Calculated properties

CoC₄N₂H₄Cl₂, P-for-C substitution (PC) in a sheet, substitution level 1/8 by HISS (remark: doubtful: the run may have ended in a false, metastable or unconverged electronic or spin state) -> E_vac − E_CBM 4.27 eV
Na₅HCl₄ (R3̄m, rhombohedral), (112̄0) slab, t_film = 7.8 Å by HSE06 hybrid DFT -> E_vac − E_CBM 1.44 eV
K₂TlPO₄ (Imm2, orthorhombic), (100) slab, t_film = 8.5 Å by r²SCAN+D4 -> E_vac − E_CBM 2.69 eV
PbVAsO6 (P312), (11-20) surface, 5.0 Å film by DFT (PBEsol) -> E_vac − E_CBM 5.34 eV
Pb₃SnSe₂Te₂ (Cm, monoclinic), (010) slab, t_film = 8.8 Å by HISS -> E_vac − E_CBM 3.60 eV
ordered Cd₀.₂Hg₀.₈Se₀.₂Te₀.₈ (Imm2, orthorhombic), (010) slab, t_film = 6.8 Å by DFT-LDA -> E_vac − E_CBM 4.52 eV
silver copper sulfide (AgCuS) (Pnma, orthorhombic), (100) slab, t_film = 11.9 Å by r²SCAN+D3(BJ)-ATM -> E_vac − E_CBM 2.96 eV
AgBS2 (P21), (001) surface, 14.2 Å film by DFT-LDA -> E_vac − E_CBM 4.49 eV
ordered GaTe₀.₂₅Se₀.₂₅S₀.₅, free-standing 2D crystal by HSE06 hybrid DFT (remark: doubtful) -> E_vac − E_CBM 3.59 eV
Fr₂AsOF₅ (I4mm, tetragonal), (100) slab, t_film = 6.4 Å by HSE06 hybrid DFT -> E_vac − E_CBM 1.61 eV
rubidium potassium beryllium arsenide (Rb₂K₂BeAs₂) (R3̄m, rhombohedral), (112̄0) slab, t_film = 14.2 Å by WC -> E_vac − E_CBM 2.48 eV
francium lutetium selenide (FrLuSe₂) (R3̄m, rhombohedral), (112̄0) slab, t_film = 6.2 Å by DFT (PBEsol) -> E_vac − E_CBM 2.46 eV
ruthenium indium oxide (RuInO₄), (001) thin film, thickness ≈ 8 Å, indices referred to the ordered cell by r2SCAN meta-GGA (remark: not the ground state; doubtful) -> E_vac − E_CBM 5.46 eV
gallium sulfide (GaS₂) (P1̄, triclinic), free-standing 2D crystal, number of layers: 2 by HSE06+D3 -> E_vac − E_CBM 3.47 eV
Ga₄NP₂As (P3m1, trigonal), (112̄0) slab, t_film = 9.3 Å by DFT (PBEsol) (remark: doubtful: the cells may differ in a second way, such as a distortion that only some of them made, so their differences needn't come from the stated change) -> E_vac − E_CBM 4.00 eV
cotunnite-type MnF₂, (001) slab, t_film = 10.3 Å by DFT (PBEsol) (remark: not the ground state; doubtful: the cells may differ in a second way, such as a distortion that only some of them made, so their differences needn't come from the stated change) -> E_vac − E_CBM 3.76 eV
W2S3Te (C2/m), sheet, 2 layers by rev-vdW-DF2 -> E_vac − E_CBM 3.58 eV
ordered InP₀.₅As₀.₅ (Pmc2₁, orthorhombic), (010) slab, t_film = 7.3 Å by DFT (PBEsol) -> E_vac − E_CBM 4.03 eV
ordered In₀.₂Ga₀.₈P₀.₂Sb₀.₈ (R3m, rhombohedral), (112̄0) slab, t_film = 4.3 Å by r²SCAN+SOC -> E_vac − E_CBM 3.78 eV
Y2Se3 (Fddd), (001) surface, 12.1 Å film by SG4 -> E_vac − E_CBM 3.46 eV
ScBi₂S₄Cl (C2/m, monoclinic), (010) slab, t_film = 5.9 Å by HSE06 hybrid DFT -> E_vac − E_CBM 4.39 eV
thallium copper hafnium sulfide (TlCuHfS₃) (Cmcm, orthorhombic), (110) slab, t_film = 10.6 Å by r2SCAN meta-GGA -> E_vac − E_CBM 3.78 eV
Ag3PSe4 (Pmn21), (100) surface, 7.8 Å film by rVV10 -> E_vac − E_CBM 4.24 eV
wolframite-type FeMoO₄, (001) slab, t_film = 4.9 Å by HSE06 hybrid DFT -> E_vac − E_CBM 4.14 eV
La₂OS₂, (010) thin film, roughly 8 angstroms thick, using the ordered phase's crystallographic axes, outermost sulfur atoms replaced by tellurium by r2SCAN meta-GGA -> E_vac − E_CBM 3.52 eV
sodium gold selenide (NaAuSe₂) (P2₁/c, monoclinic), (010) slab, t_film = 12.5 Å by vdW-DF-cx -> E_vac − E_CBM 4.54 eV
ordered LaCuGe₀.₅Sn₀.₅ (P6̄m2, hexagonal), (112̄0) slab, t_film = 4.4 Å by DFT-LDA -> E_vac − E_CBM 3.80 eV
CsAsH2 (Cm), (010) surface, 8.9 Å film by HSE06 hybrid DFT -> E_vac − E_CBM 1.33 eV
copper vanadium fluoride (CuV₂F₁₂) (P1̄, triclinic), free-standing 2D crystal, number of layers: 2 by rVV10 -> E_vac − E_CBM 7.52 eV
indium gallium antimonide (InGa₂Sb₃) (Cmc2₁, orthorhombic), (110) slab, t_film = 8.6 Å by r²SCAN+D4+SOC -> E_vac − E_CBM 3.74 eV
SnInSbTe₄ (R3m, rhombohedral), free-standing 2D crystal, number of layers: 2 by DFT-LDA (remark: doubtful) -> E_vac − E_CBM 5.26 eV
lithium palladium bromide (Li₂PdBr₆) (P3̄1m, trigonal), free-standing 2D crystal, number of layers: 3 by r2SCAN meta-GGA -> E_vac − E_CBM 5.88 eV